{"compound": "single zirconium atom substituted into the aluminum lattice 2.4 Å beneath the (111) face", "method": "RPBE on rescaled rev-vdW-DF2 geometries", "remark": "the same calculation in rev-vdW-DF2 missed its lab check on pure metals", "substitution energy of Zr for Al relative to bulk Zr and bulk Al [eV]": -1.06, "energy of the impurity at this site relative to the same kind of site 4.7 Å deep (negative means more stable here) [eV]": 0.25}
{"compound": "Ag-for-Si substitution at one site 2.7 Å below the Si-terminated hexagonal MoSi2(10-11) surface", "method": "r2SCAN+rVV10 on rescaled rev-vdW-DF2 geometries", "remark": "the same calculation in rev-vdW-DF2 missed its lab check on pure metals", "substitution energy of Ag for Si relative to bulk Ag and bulk Si [eV]": 2.47, "energy of the impurity at this site relative to the same kind of site 4.5 Å deep (negative means more stable here) [eV]": -0.24}
{"compound": "NiSi(010) slab with one Rh atom substituted at the Si site 3.3 Å below its Ni/Si-terminated surface", "system": "axis convention b < a < c", "method": "r2SCAN+rVV10 on rescaled rev-vdW-DF2 geometries", "remark": "the same calculation in rev-vdW-DF2 missed its lab check on pure metals", "substitution energy of Rh for Si relative to bulk Rh and bulk Si [eV]": 1.06, "energy of the impurity at this site relative to the same kind of site 5.0 Å deep (negative means more stable here) [eV]": -0.96}
{"compound": "single indium atom substituted into the ruthenium lattice 0.3 Å beneath the (10-11) face", "method": "rev-vdW-DF2", "remark": "this method missed its lab check on pure metals", "E_subst for In replacing Ru, with μ(In) = E(InH3, gas) − (3/2)E(H2, gas) and μ(Ru) = E(solid Ru) per atom [eV]": -3.23, "energy of the impurity at this site relative to the same kind of site 4.4 Å deep (negative means more stable here) [eV]": -2.22}
{"compound": "one Nb atom filling a single Ta vacancy 1.2 Å beneath the Si-terminated (10-12) facet of TaSi2", "method": "r2SCAN+rVV10 on rescaled rev-vdW-DF2 geometries", "remark": "the same calculation in rev-vdW-DF2 missed its lab check on pure metals", "substitution energy of Nb for Ta relative to bulk Nb and bulk Ta [eV]": -0.27, "energy of the impurity at this site relative to the same kind of site 4.2 Å deep (negative means more stable here) [eV]": -0.04}
{"compound": "Rh occupying a single Ru vacancy in CsCl-type RuSi, 4.2 Å below the mixed Ru–Si termination of the (110) surface", "method": "rev-vdW-DF2", "remark": "this method missed its lab check on pure metals", "substitution energy of Rh for Ru relative to bulk Rh and bulk Ru [eV]": -0.11}
{"compound": "one Nb atom filling a single Ti vacancy 4.0 Å beneath the Al-terminated (110) facet of Al3Ti", "method": "r2SCAN+rVV10 on rescaled rev-vdW-DF2 geometries", "remark": "the same calculation in rev-vdW-DF2 missed its lab check on pure metals", "substitution energy of Nb for Ti relative to bulk Nb and bulk Ti [eV]": -0.14}
{"compound": "W on Mo's site in amorphous Mo2C", "system": "mean over sites", "method": "PBEsol on r2SCAN geometries", "remark": "not checked against measurements; a learned potential made the glass", "substitutional energy with respect to bulk tungsten and bulk molybdenum [eV]": 0.17}
{"compound": "Ga substituting for one Co atom at a depth of 1.9 Å in Co/Si-terminated CoSi2(110)", "method": "BEEF-vdW on rescaled rev-vdW-DF2 geometries", "remark": "the same calculation in rev-vdW-DF2 missed its lab check on pure metals; metastable, as a structure with a displaced host atom lies lower", "substitution energy ΔE_sub (Ga source: GaH3 gas minus 3/2 H2, Co sink: bulk ferromagnetic Co) [eV]": 0.87, "energy of the impurity at this site relative to the same kind of site 3.8 Å deep (negative means more stable here) [eV]": -0.13}
{"compound": "Ni in place of one Ta atom 3.3 Å below the N-terminated ε-TaN(10-11) surface", "method": "RPBE on rescaled rev-vdW-DF2 geometries", "remark": "the same calculation in rev-vdW-DF2 missed its lab check on pure metals", "substitution energy relative to bulk Ta and ferromagnetic bulk Ni [eV]": 2.99}
{"compound": "Be_Ir substitutional defect in amorphous Ir45Ta55", "system": "arithmetic mean over sites", "method": "PBEsol on r2SCAN geometries", "remark": "not checked against measurements; a learned potential made the glass; only 2 sites gave a value", "substitutional energy with respect to bulk beryllium and bulk iridium [eV]": 0.71}
{"compound": "one sulfur atom incorporated substitutionally on the titanium sublattice 4.5 Å beneath the C49-TiSi2(021) surface terminated by silicon", "system": "a < c < b, S relaxes to an off-lattice position", "method": "BEEF-vdW on rescaled rev-vdW-DF2 geometries", "remark": "the same calculation in rev-vdW-DF2 missed its lab check on pure metals; the real surface would probably be partly covered by its own adatoms; metastable, as a structure with a displaced host atom lies lower", "E_f(S_Ti) referenced to H2S(g) − H2(g) and solid Ti [eV]": 4.11}
{"compound": "Zn_Ta substitutional defect in amorphous Ta4N", "system": "arithmetic mean over sites", "method": "RPBE on r2SCAN geometries", "remark": "not checked against measurements; a learned potential made the glass", "substitutional energy with respect to bulk zinc and bulk tantalum [eV]": 0.88}
{"compound": "Sb in place of one Ti atom 3.1 Å below the Si/Ti-terminated TiSi(210) surface", "system": "axes b < c < a", "method": "RPBE on rescaled rev-vdW-DF2 geometries", "remark": "the same calculation in rev-vdW-DF2 missed its lab check on pure metals", "E_subst for Sb replacing Ti, with μ(Sb) = E(SbH3, gas) − (3/2)E(H2, gas) and μ(Ti) = E(solid Ti) per atom [eV]": 3.11, "energy of the impurity at this site relative to the same kind of site 5.1 Å deep (negative means more stable here) [eV]": -0.72}
{"compound": "Y_Ta substitutional defect in amorphous Ta50Si20N30", "system": "arithmetic mean over sites", "method": "PBEsol on r2SCAN geometries", "remark": "not checked against measurements; a learned potential made the glass", "substitutional energy with respect to bulk yttrium and bulk tantalum [eV]": -0.22}
{"compound": "Pd in place of one Ir atom 4.4 Å below the Al/Ir-terminated IrAl(110) surface", "method": "rev-vdW-DF2", "remark": "this method missed its lab check on pure metals", "substitution energy of Pd for Ir relative to bulk Pd and bulk Ir [eV]": 0.37}
{"compound": "one Cu atom filling a single Ni vacancy 4.3 Å beneath the Al-terminated (100) facet of NiAl", "method": "rev-vdW-DF2", "remark": "this method missed its lab check on pure metals; the clean slab may be magnetic", "E_sub (Cu from Cu(s), Ni to FM Ni(s)) [eV]": 0.89}
{"compound": "As in place of one Si atom in the top plane of the Si-terminated ZrSi2(021) surface", "system": "axes c < a < b", "method": "RPBE on rescaled rev-vdW-DF2 geometries", "remark": "the same calculation in rev-vdW-DF2 missed its lab check on pure metals", "E_subst for As replacing Si, with μ(As) = E(AsH3, gas) − (3/2)E(H2, gas) and μ(Si) = E(solid Si) per atom [eV]": -1.49, "energy of the impurity at this site relative to the same kind of site 5.6 Å deep (negative means more stable here) [eV]": -1.27}
{"compound": "single Pd_Si defect 4.4 Å beneath the Si-terminated t-WSi2(112) surface", "method": "r2SCAN+rVV10 on rescaled rev-vdW-DF2 geometries", "remark": "the same calculation in rev-vdW-DF2 missed its lab check on pure metals", "substitution energy of Pd for Si relative to bulk Pd and bulk Si [eV]": 2.20}
{"compound": "Nb filling a single Ni vacancy 0.7 Å beneath the δ-Ni2Si(100) surface with Ni termination", "system": "axis convention b < a < c", "method": "r2SCAN+rVV10 on rescaled rev-vdW-DF2 geometries", "remark": "the same calculation in rev-vdW-DF2 missed its lab check on pure metals; the clean slab may be magnetic; a host atom moved far off its site", "E_sub (Nb from Nb(s), Ni to FM Ni(s)) [eV]": 1.34}
{"compound": "In substituting for one Al atom at a depth of 2.1 Å in Al/Ru-terminated RuAl(110)", "method": "rev-vdW-DF2", "remark": "this method missed its lab check on pure metals", "E_subst for In replacing Al, with μ(In) = E(InH3, gas) − (3/2)E(H2, gas) and μ(Al) = E(solid Al) per atom [eV]": -0.07, "energy of the impurity at this site relative to the same kind of site 4.2 Å deep (negative means more stable here) [eV]": -0.02}
{"compound": "Zr on Ni's site in amorphous Ni50Ta50", "system": "mean over sites", "method": "RPBE on r2SCAN geometries", "remark": "not checked against measurements; a learned potential made the glass; only 2 sites gave a value", "substitutional energy with respect to bulk zirconium and bulk nickel [eV]": 1.17}
{"compound": "one Ga atom filling a single Si vacancy 0.4 Å beneath the Sc-terminated (010) facet of ScSi", "system": "setting with b > a > c", "method": "rev-vdW-DF2", "remark": "this method missed its lab check on pure metals; run without spin, though it may be magnetic", "E_subst for Ga replacing Si, with μ(Ga) = E(GaH3, gas) − (3/2)E(H2, gas) and μ(Si) = E(solid Si) per atom [eV]": -1.36, "energy of the impurity at this site relative to the same kind of site 5.4 Å deep (negative means more stable here) [eV]": -0.27}
{"compound": "single rhodium atom substituted into the molybdenum lattice 4.6 Å beneath the (100) face", "method": "BEEF-vdW on rescaled rev-vdW-DF2 geometries", "remark": "the same calculation in rev-vdW-DF2 missed its lab check on pure metals", "substitution energy of Rh for Mo relative to bulk Rh and bulk Mo [eV]": 0.36}